Simulation summary

aqueous oxidation of the Si-Si bond of SiF-Si across the dimer of a nine-atom cage cut from Si(100) and capped with H (a cluster model of silicon) by peracetic acid, extra explicit H2O: 3, etchant: 1 mol/L, reaction type: multistep oxidation / LC-ωPBE-D3(BJ)/SMD//B3LYP-D4 (remark: this method missed its lab check) / activation free energy at 25 °C (largest rise from the reactants or any earlier minimum) 83.9 kJ/mol / log10 of the per-bond transition state theory rate in s⁻¹ at 25 °C in 1 M etchant -1.9
Si–O bond cleavage in the silicon oxynitride cluster model Si(OSiH$_3$)$_2$(NH$_2$)-OSiH$_3$ by H$_3$PO$_4$ in aqueous solution, associative pathway, 3 additional explicit waters, etchant concentration 1 mol/L / LC-ωPBE-D3(BJ)/SMD//B3LYP-D4 (remark: this method missed its lab check; probably overstates the barrier, as another protonated group would leave first) / activation free energy at 25 °C (largest rise from the reactants or any earlier minimum) 53.2 kJ/mol / log10 of the per-bond transition state theory rate in s⁻¹ at 25 °C in 1 M etchant 3.5